DFT results

crystal	symmetry	case	functional	DOS within ~0.2 eV of E<sub>F</sub> [states/eV per atom]	E<sub>strained</sub> − E<sub>unstrained</sub> [meV atom⁻¹]	mean in-plane stress σ<sub>∥</sub> (positive = tensile) [GPa]
Hf3TiCN3	P4mm	+1% biaxial strain in the (110) plane	r2SCAN	0.311	4.141	5.817